Calculated properties

The neutral Va_Zn defect in ZnNiLa2Sb4 (P-4m2) (32-atom cell) was studied in PBE, where its density of states within about 0.4 eV of the Fermi level equals 0.473 states/eV per atom.
The (010) surface of MnP-type PtGe (Pnma) (3.7 Å film) was studied in WC, where its density of states within about 0.4 eV of the Fermi level equals 0.364 states/eV per atom.
Within rev-vdW-DF2, the Sc_Mo defect in MoBaO3 (Cmmm) (under +2% of biaxial strain in the (110) plane (on the ordered crystal's own axes), 16.7% Sc) is found to have a density of states within about 0.4 eV of the Fermi level of 0.355 states/eV per atom.
Within SCAN, CdGeN2 (P3m1) (remark: doubtful) is found to have a density of states within about 0.4 eV of the Fermi level of 0.096 states/eV per atom.
Al substituting for Mo in MoRe3S4Te4 (R3m) (1 in 4) was studied in r2SCAN, where its density of states within about 0.4 eV of the Fermi level equals 0.318 states/eV per atom.
Within PBEsol, CoFeP (P-62m) (remark: doubtful: the average over energy may be far from the value at the Fermi level itself, and can even change the other way) is found to have a density of states within about 0.4 eV of the Fermi level of 0.669 states/eV per atom and a spin polarisation near the Fermi level of -53.50 %.
The neutral Va_C defect in WC-type TaC (36-atom cell) was studied in LDA, where its density of states within about 0.4 eV of the Fermi level equals 0.670 states/eV per atom.
Within PBE, PtSSe (P-3m1) is found to have a density of states within about 0.4 eV of the Fermi level of 0.199 states/eV per atom.
Within r2SCAN, the Hf_Ca defect in Be2CaGe2 (P4/nmm) (1 in 8) is found to have a density of states within about 0.4 eV of the Fermi level of 0.167 states/eV per atom.
The P_Se defect in PdTeSe (P3m1) (16.7% P) was studied in RPBE, where its density of states within about 0.4 eV of the Fermi level equals 0.430 states/eV per atom.
The O_F defect (1-fold site) in TiCdH3F3 (Pmmm) (8.33% O) was studied in PBEsol (remark: doubtful: the run may have ended in a false, metastable or unconverged electronic or spin state), where its density of states within about 0.4 eV of the Fermi level equals 0.123 states/eV per atom, its spin polarisation near the Fermi level equals 25.56 %, its net spin moment of the cell equals 0.651 μB and its largest spin moment on one atom equals 0.285 μB.
The Al_Si defect in CaF2-type CoSi2 (1 in 16) was studied in LDA, where its density of states within about 0.4 eV of the Fermi level equals 0.402 states/eV per atom.